{"compound": "zirconium disilicide", "space_group": "Cmcm, No. 63", "system": "randomly placed Si atoms on Zr sites, defect-to-lattice-site ratio 5.9:100, corresponding to 18% of the zirconium positions", "method": "r2SCAN on PBEsol geometries", "remark": "many defects may have changed form on relaxing; not fully relaxed", "approximate Zr share of the projected DOS at the Fermi level [%]": 56, "approximate Si share of the projected DOS at the Fermi level [%]": 44}
{"compound": "amorphous solid Ru48Si12O40", "system": "melt-and-quench method", "method": "r2SCAN on PBEsol geometries", "remark": "its elements have begun to separate, so it may depend on the cell's size; not fully relaxed; a learned potential made the glass", "approximate Ru contribution to the projected density of states at the Fermi level [%]": 95, "approximate Si contribution to the projected density of states at the Fermi level [%]": 0.0, "approximate O contribution to the projected density of states at the Fermi level [%]": 5}
{"compound": "wolfram", "space_group": "Im-3m, No. 229", "system": "randomly placed Cu atoms on W sites, N_defects/N_sites = 3.0/100", "method": "r2SCAN on PBEsol geometries", "approximate W share of the projected DOS at the Fermi level [%]": 97, "approximate Cu share of the projected DOS at the Fermi level [%]": 3}
{"compound": "scandium trialuminide", "space_group": "Pm-3m, No. 221", "system": "randomly placed Rh atoms on Al sites, defect-to-lattice-site ratio 12.0:100, corresponding to 16% of the aluminum positions", "method": "r2SCAN on PBEsol geometries", "approximate Sc share of the projected DOS at the Fermi level [%]": 46, "approximate Al share of the projected DOS at the Fermi level [%]": 18, "approximate Rh share of the projected DOS at the Fermi level [%]": 35}
{"compound": "copper dialuminide", "space_group": "I4/mcm, No. 140", "system": "randomly placed Ag atoms on Al sites, defect-to-lattice-site ratio 11.9:100, corresponding to 18% of the aluminum positions", "method": "r2SCAN on PBEsol geometries", "approximate Cu share of the projected DOS at the Fermi level [%]": 50, "approximate Al share of the projected DOS at the Fermi level [%]": 34, "approximate Ag share of the projected DOS at the Fermi level [%]": 16}